DFT results

Q: What does GGA-PBEsol give for Ga<sub>Mo</sub> in beta-molybdenum diboride [R-3m] (1 in 8)?
A: The density of states within about 0.4 eV of the Fermi level is 0.235 states/eV per atom.

Task: estimate the PBEsol+DMFT result for As<sub>P</sub> in Pt<sub>5</sub>NiP [P4/mmm] (1 in 4).
Answer: largest lasting moment of a d shell in the paramagnet 0.573 μB and largest instantaneous moment of a d shell 1.065 μB